Computed values

calcium rhodium arsenide CaRh2As2 (I4/mmm) by r2SCAN → mean Bader effective charge Q_B of Ca 1.44 e, mean Bader effective charge Q_B of Rh -0.38 e, mean Bader effective charge Q_B of As -0.34 e
cesium mercury gold selenide CsHgAuSe2 (Cmme) by r2SCAN+rVV10 → effective mass of electrons along the crystallographic b axis 0.21 m_0, a-axis electron effective mass 0.43 m_0, electron mass parallel to the c-axis 0.58 m_0
GaHfSbO6 (P4_2nm) by r2SCAN → Ga-site V_zz 1.70 ×10²¹ V/m², EFG asymmetry (Ga) 0.75, Ga quadrupolar coupling magnitude 7.05 MHz, highest zero-field quadrupole resonance frequency of the Ga nuclei 3.84 MHz, Hf-site V_zz 18.1 ×10²¹ V/m², EFG asymmetry (Hf) 0.38
ZrNi6Zn6 intermetallic (Immm) by r2SCAN → heat of formation -0.25 eV atom⁻¹